{"compound": "Al4GeAs2Se", "space_group": "I-4", "system": "(102) surface", "method": "r²SCAN", "γ_surf [J/m^2]": 0.80}
{"compound": "CsCdBr2Cl(112)", "space_group": "P4/mmm, tetragonal", "method": "r²SCAN", "γ_surf [J/m^2]": 0.19}
{"compound": "Ti4SiN3(10-11)", "space_group": "R-3m, rhombohedral", "method": "r²SCAN", "γ_surf [J/m^2]": 1.96}
{"compound": "L10 MgIn", "system": "spin-orbit: if heavy", "method": "phonons alone in r2SCAN, at 300 K", "r2SCAN electron-phonon resistivity at 300 K, SOC-corrected where applicable [μΩ cm]": 5.43, "electronic mean free path ℓ at T = 300 K from r²SCAN, with any spin–orbit coupling correction included [nm]": 15.7}
{"compound": "NaZrSe2", "space_group": "R-3m, rhombohedral", "method": "r²SCAN", "ΔR between polarizations at 555 nm [points]": 6}
{"compound": "Cu2BeSnTe4", "space_group": "I-4, tetragonal", "method": "r2SCAN's bands fitted to HSE06's (with spin-orbit coupling)", "HSE06 band gap of the underlying bands, including spin–orbit coupling [eV]": 0.70}
{"compound": "K2SnTe5", "space_group": "I4/mcm, tetragonal", "method": "r²SCAN", "calculated density [g/cm³]": 4.84, "E_hull (compound itself excluded from the hull) [meV per atom]": -9, "crystal binding energy relative to isolated atoms [eV/atom]": 2.69, "measured": "density = 5.08 g/cm³ (tetragonal, direct density measurement)"}
{"compound": "NiTiTe3", "space_group": "R-3, rhombohedral", "method": "r²SCAN", "calculated electronic band gap [eV]": 0.00}